{"compound": "Al2BP3", "system": "(100)-oriented film, about 7 Å thick (on the ordered crystal's own axes), with Sb for the outermost P", "method": "r2SCAN", "electron affinity (EA) [eV]": 4.73}
{"compound": "MoNi9Al2", "space_group": "P4/mmm", "method": "PBEsol", "density of electronic states g(E) within roughly 0.4 eV on either side of the Fermi level [states/eV per atom]": 0.675, "Voigt–Reuss–Hill shear modulus [GPa]": 106.0, "polycrystalline Young's modulus (Hill) [GPa]": 274.0, "C11 [GPa]": 310.8, "C12 [GPa]": 174.0, "C13 [GPa]": 177.8}
{"compound": "Pb2CdSnSe4", "space_group": "R3m", "method": "HSE06", "calculated direct gap Eg,dir [eV]": 0.665}
{"compound": "LuIrAl", "space_group": "P-62m", "system": "Sn substituting for Al, 11.1% Sn", "method": "r2SCAN", "density of electronic states g(E) within roughly 0.4 eV on either side of the Fermi level [states/eV per atom]": 0.484}
{"compound": "BaGaAl", "space_group": "P4/nmm", "method": "HSE06", "calculated gap between the highest occupied and lowest unoccupied levels [eV]": 0.000}
{"compound": "(010) Cu3O2F2 surface", "space_group": "P21/c", "system": "9.0 Å film", "method": "HSE06", "γ_surf [J/m2]": 0.72}
{"compound": "Au6Ag5Ge", "space_group": "Immm", "system": "(001) surface, 12.2 Å film", "method": "HSE06", "remark": "doubtful: the k-mesh, or the interpolation on it, may be too coarse", "density of electronic states g(E) within roughly 0.2 eV on either side of the Fermi level [states/eV per atom]": 0.214}
{"compound": "niobium gallium carbide MAX phase", "system": "arsenic-on-gallium substitution (As_Ga), 1 in 8", "method": "HSE06", "density of electronic states g(E) within roughly 0.4 eV on either side of the Fermi level [states/eV per atom]": 0.333}
{"compound": "CdTlN3O6", "space_group": "R3", "system": "selenium-on-oxygen substitution (Se_O) (site 1 of 2), 4.17% Se", "method": "HSE06", "unit cell dimension a [Å]": 7.855, "lattice parameter c [Å]": 9.402, "average nearest-neighbor distance at the doped site [Å]": 1.840, "ΔV/V (per-atom volumes) [%]": 4.337}
{"compound": "pyrochlore Sc2Mn2O7", "system": "chromium-on-manganese substitution (Cr_Mn), 1 in 8", "method": "r2SCAN", "net μ_spin per cell [Bohr magnetons]": 23, "max. atomic spin moment ms [Bohr magnetons]": 2.682}
{"compound": "Mg4La3Sc", "space_group": "P4/mmm", "system": "Li substituting for Mg (9-fold site), 25% Li", "method": "r2SCAN", "density of electronic states g(E) within roughly 0.4 eV on either side of the Fermi level [states/eV per atom]": 1.049}
{"compound": "SrInP", "space_group": "P3m1", "method": "PBEsol+D3", "calculated largest Eg near the Fermi energy [eV]": 0.447, "calculated gap between the highest occupied and lowest unoccupied levels [eV]": 0.447}
{"compound": "Ba2RuN2", "space_group": "I4/mmm", "system": "neutral hydrogen interstitial (H_i), 25-atom cell", "method": "r2SCAN", "maximum host-atom displacement [Å]": 0.172}
{"compound": "Zr4GeC2As", "space_group": "P-6m2", "method": "r2SCAN", "E_f [eV per atom]": -1.05}
{"compound": "NbMoSi2C4", "space_group": "P3m1", "system": "antimony-on-silicon substitution (Sb_Si) (site 1 of 2), 1 in 8", "method": "BEEF-vdW", "substitution energy E_sub [eV]": 2.75}
{"compound": "K2MgH4", "space_group": "I4/mmm", "method": "HSE06", "calculated bandgap [eV]": 4.50}